DFT results

formula & case & method & remark & result \\
\hline
gaseous Hf(NHSi(NH2)3)(CH3O)(MeCp)(CH3) & - & ωB97X-D3(BJ) & - & net dipole moment 1.97 D \\
gaseous SbOF2 & name: difluorooxoantimony & ωB97M-V without VV10//ωB97X-D3(BJ) & - & net dipole moment 3.46 D \\
gaseous MoO(OH)I3 & - & ωB97X-D3(BJ) & - & net dipole moment 1.87 D \\
gaseous PHBr & name: bromohydridophosphorus & ωB97M-V without VV10//ωB97X-D3(BJ) & - & net dipole moment 0.90 D \\
isolated neutral Cr–Cs atom pair & lowest electronic state found, positive when Cs carries the partial positive charge & scalar-relativistic r2SCAN & - & dipole at 2.2 Å internuclear separation 6.16 D; dipole at 2.4 Å internuclear separation 6.25 D; dipole at 2.6 Å internuclear separation 6.44 D; dipole at 2.8 Å internuclear separation 6.60 D; dipole at 3 Å internuclear separation 6.64 D \\
gaseous CdH & - & PBE0-D3(BJ) & - & permanent electric dipole moment 0.71 D; energy of the highest-lying occupied molecular orbital -5.34 eV; calculated ε$_{LUMO}$ − ε$_{HOMO}$ 2.91 eV; zero-point energy (ZPE) 8.5 kJ/mol; S°_298 212 J/(mol K); calculated harmonic wavenumber of the strongest IR absorption band 1427 cm^-1 \\
gaseous GaH3(NCMe) & name: (acetonitrile)trihydridogallium & ωB97M-V without VV10//ωB97X-D3(BJ) & - & net dipole moment 7.53 D \\
gaseous Fe(hfac)3 & hfac: hexafluoroacetylacetonato & PBE0-D3(BJ) & a ground state's spin is unsure & permanent electric dipole moment 0.02 D; energy of the highest-lying occupied molecular orbital -8.30 eV; calculated ε$_{LUMO}$ − ε$_{HOMO}$ 3.74 eV; zero-point energy (ZPE) 534.0 kJ/mol; S°_298 977 J/(mol K); calculated harmonic wavenumber of the strongest IR absorption band 1244 cm^-1 \\
isolated neutral Ge–I atom pair & lowest electronic state found, positive when I carries the partial positive charge & scalar-relativistic r2SCAN & - & dipole at 0.3 Å internuclear separation -3.34 D; dipole at 0.35 Å internuclear separation -0.80 D; dipole at 0.4 Å internuclear separation -0.60 D; dipole at 0.45 Å internuclear separation -0.67 D; dipole at 0.5 Å internuclear separation -2.60 D; dipole at 0.6 Å internuclear separation -0.67 D \\
gaseous Zr(NCO)(OMe)3 & name: (isocyanato)trimethoxozirconium & ωB97M-V without VV10//ωB97X-D3(BJ) & - & net dipole moment 4.86 D \\
gaseous [InH2(NEtMe)]2 & - & PBE0-D3(BJ) & - & permanent electric dipole moment 0.33 D; energy of the highest-lying occupied molecular orbital -6.80 eV; calculated ε$_{LUMO}$ − ε$_{HOMO}$ 6.45 eV; zero-point energy (ZPE) 648.3 kJ/mol; S°_298 539 J/(mol K); calculated harmonic wavenumber of the strongest IR absorption band 1810 cm^-1 \\
gaseous ZrHF3 & name: trifluorohydridozirconium & ωB97M-V without VV10//ωB97X-D3(BJ) & - & net dipole moment 0.01 D \\
gaseous PHCl2 & - & PBE0-D3(BJ) & - & permanent electric dipole moment 1.16 D; energy of the highest-lying occupied molecular orbital -7.85 eV; calculated ε$_{LUMO}$ − ε$_{HOMO}$ 6.46 eV; zero-point energy (ZPE) 32.0 kJ/mol; S°_298 290 J/(mol K); calculated harmonic wavenumber of the strongest IR absorption band 516 cm^-1 \\
gaseous RhF2(NH2) & name: amidodifluororhodium & ωB97M-V without VV10//ωB97X-D3(BJ) & a ground state's spin is unsure & net dipole moment 1.73 D \\
an isolated pair of neutral Ca and Bi atoms & lowest electronic state found, positive if the Bi end is positive & scalar-relativistic r2SCAN & - & dipole at 1.3 Å internuclear separation -5.70 D; dipole at 1.4 Å internuclear separation -2.13 D; dipole at 1.5 Å internuclear separation -2.15 D; dipole at 1.6 Å internuclear separation -2.02 D; dipole at 1.8 Å internuclear separation -2.73 D; dipole at 2 Å internuclear separation -5.07 D \\
gaseous Ag(OH) & name: hydroxosilver & ωB97M-V without VV10//ωB97X-D3(BJ) & - & net dipole moment 4.91 D \\
gaseous Al(C11H20N2)(Me)3 (C11H20N2 has SMILES CC(C)(C)n1[c-][n+](C(C)(C)C)cc1) & from the crystal with space group P21/c, 4 formula units per primitive cell & rev-vdW-DF2 & - & permanent electric dipole moment (μ) 7.48 D; average aluminum–carbon bond length 2.056 Å \\
isolated neutral Y–Pd atom pair & lowest electronic state found, positive when Pd carries the partial positive charge & scalar-relativistic r2SCAN & - & dipole at 2.2 Å internuclear separation -2.65 D \\
gaseous Rh(CO) & name: carbonylrhodium & ωB97M-V without VV10//ωB97X-D3(BJ) & - & net dipole moment 3.10 D \\
isolated neutral Mn–In atom pair & lowest electronic state found, positive when In carries the partial positive charge & scalar-relativistic r2SCAN & - & dipole at 0.3 Å internuclear separation 1.63 D; dipole at 0.35 Å internuclear separation 2.17 D; dipole at 0.4 Å internuclear separation 1.91 D; dipole at 0.45 Å internuclear separation 1.00 D; dipole at 0.5 Å internuclear separation -2.20 D; dipole at 0.6 Å internuclear separation -1.52 D \\
isolated neutral B–Te atom pair & lowest electronic state found, positive when Te carries the partial positive charge & scalar-relativistic r2SCAN & - & dipole at 1.6 Å internuclear separation 0.80 D; dipole at 1.8 Å internuclear separation 0.42 D \\
gaseous RuCl2(CO)2 & - & ωB97X-D3(BJ) & - & net dipole moment 1.13 D \\
gaseous ZrCl(NH2)3 & - & PBE0-D3(BJ) & - & permanent electric dipole moment 2.86 D; energy of the highest-lying occupied molecular orbital -7.42 eV; calculated ε$_{LUMO}$ − ε$_{HOMO}$ 6.86 eV; zero-point energy (ZPE) 196.8 kJ/mol; S°_298 394 J/(mol K); calculated harmonic wavenumber of the strongest IR absorption band 640 cm^-1 \\
gaseous SbEt2 & - & PBE0-D3(BJ) & - & permanent electric dipole moment 1.04 D; energy of the highest-lying occupied molecular orbital -5.53 eV; calculated ε$_{LUMO}$ − ε$_{HOMO}$ 3.14 eV; zero-point energy (ZPE) 340.7 kJ/mol; S°_298 378 J/(mol K); calculated harmonic wavenumber of the strongest IR absorption band 3034 cm^-1 \\
isolated neutral P–Tc atom pair & lowest electronic state found, positive when Tc carries the partial positive charge & scalar-relativistic r2SCAN & - & dipole at 1.1 Å internuclear separation 1.26 D; dipole at 1.2 Å internuclear separation 0.40 D; dipole at 1.3 Å internuclear separation -0.87 D; dipole at 1.4 Å internuclear separation -0.09 D; dipole at 1.5 Å internuclear separation 0.51 D; dipole at 1.6 Å internuclear separation 0.99 D \\
an isolated pair of neutral Li and O atoms & lowest electronic state found, positive if the O end is positive & scalar-relativistic r2SCAN & - & dipole at 0.6 Å internuclear separation 2.50 D; dipole at 0.7 Å internuclear separation 1.32 D; dipole at 0.8 Å internuclear separation -1.56 D; dipole at 0.9 Å internuclear separation -2.88 D; dipole at 1 Å internuclear separation -3.34 D; dipole at 1.1 Å internuclear separation -3.70 D \\
gaseous RuClBr3 & name: tribromochlororuthenium & ωB97M-V without VV10//ωB97X-D3(BJ) & - & net dipole moment 0.24 D \\
gaseous Mo(OSi(OSiH3)3)(CH3)F4 & - & ωB97X-D3(BJ) & - & net dipole moment 1.69 D \\
an isolated pair of neutral H and Au atoms & lowest electronic state found, positive if the Au end is positive & scalar-relativistic r2SCAN & - & dipole at 1.3 Å internuclear separation 1.11 D \\
gaseous In(NMe2)2 & - & PBE0-D3(BJ) & - & permanent electric dipole moment 0.01 D; energy of the highest-lying occupied molecular orbital -5.43 eV; calculated ε$_{LUMO}$ − ε$_{HOMO}$ 2.42 eV; zero-point energy (ZPE) 422.8 kJ/mol; S°_298 440 J/(mol K); calculated harmonic wavenumber of the strongest IR absorption band 2954 cm^-1 \\
gaseous Rh(MeCp)(chd) & chd: 1,3-cyclohexadiene & PBE0-D3(BJ) & - & molecular dipole 0.49 D; highest occupied molecular orbital (HOMO) level -5.53 eV; calculated HOMO–LUMO separation 5.29 eV; zero-point energy (ZPE) 622.9 kJ/mol; absolute entropy at 298 K and standard pressure 451 J/(mol K) \\
gaseous C6H18SSi2 (SMILES C[Si](C)(C)S[Si](C)(C)C) & from the crystal with space group C2/c, 2 formula units per primitive cell & rev-vdW-DF2 & - & permanent electric dipole moment (μ) 1.64 D; lowest harmonic wavenumber 50 cm^-1; average silicon–sulfur bond length 2.163 Å; average silicon–carbon bond length 1.879 Å \\